First-principles data

Q: What does HSE06-D3(BJ)//r2SCAN+rVV10 give for the reaction Hf(SCH3)2* + CH3SH(g) → Hf(SCH3)3* + H* (on O) at a top Hf atom (originally bonded to 6 O) on clean (-111) facet of m-HfO₂ (1.31 nm² surface cell) (remark: not checked against measurements; a state may be metastable)?
A: The ligand-uptake reaction energy is 0.00 eV.

Task: estimate the rev-vdW-DF2//r2SCAN+rVV10 result for the reaction Al(dmae)* + F* + Hdmae(g) → Al(dmae)2* + HF(g) (dmae = 2-dimethylaminoethoxide) at a top Al atom (originally bonded to 6 F) on six-coordinate site of α-AlF₃(01-12) (1.92 nm² surface cell) (remark: not checked against measurements; crowded by its periodic images).
Answer: ligand-uptake reaction energy -0.16 eV